Simulation summary

## rhombohedral Na2LaTlI6 [R3], 2 GPa
r2SCAN results
change in volume: -10.57 %

## WTe3Se8 [R-3m], at 3 GPa
r2SCAN+rVV10 results
change in volume: -7.618 %

## tetragonal Ta5NbC4 [P4/m], 6 GPa
r2SCAN results
change in volume: -1.958 %

## Y2LuAlO [P4/mmm], at 15 GPa
r2SCAN results
change in volume: -12.07 %

## tetragonal GaAlN2 [P4/mmm], 6 GPa
r2SCAN results
change in volume: -2.140 %

## MgVGe [P4/nmm], at 4 GPa
r2SCAN results
change in volume: -3.694 %

## 15R-carborundum, 20 GPa
r2SCAN results
change in volume: -7.312 %

## trigonal AsSeCl [P3m1], 3 GPa
HSE06+D3 results
change in volume: -9.245 %